First-principles data

crystal; symmetry; functional; remark; formation energy from the elements [eV/atom]
InScB2Sb4; I-42m, tetragonal; MACE-MPA-0 (machine-learned potential); doubtful: it relaxed to a cell whose proportions differ from the given one's by over 8%; 0.16
NbGa; Cmcm, orthorhombic; PBEsol; -; -0.38
RbAlC2O6; R-3; mBEEF; -; -2.17
Hf2AuNi; Amm2, orthorhombic; r2SCAN; -; -0.46
In4AuCu; I422; PBEsol; -; -0.10
Sc2PbZrO6; R3; HSE06; -; -3.07
PdCuZn2; P4/mmm; HSE06; -; -0.42
TiW3B4; Pmm2, orthorhombic; GAM; -; -0.85
SnB2TiO6; R-3, rhombohedral; r2SCAN; -; -2.50
ordered In0.6Ga0.4As0.8Sb0.2; R3m, rhombohedral; r2SCAN; -; -0.32
Hf2Mo2CN2; Imm2; BEEF-vdW; -; -0.71
ordered GaP0.8Sb0.2; I-4m2, tetragonal; PBEsol; -; -0.31
SrCuIn2Sn; I4mm; r2SCAN+rVV10; doubtful: it includes the strain energy of another functional's geometry; -0.43
ordered Sn0.125Ge0.75Si0.125; P3m1, trigonal; mBEEF; doubtful: it includes the strain energy of another functional's geometry; 0.07
Pb6SiO8; F-43m, cubic; LDA; -; -1.69
KPS2; P-3m1, trigonal; RPA@r2SCAN; -; -0.47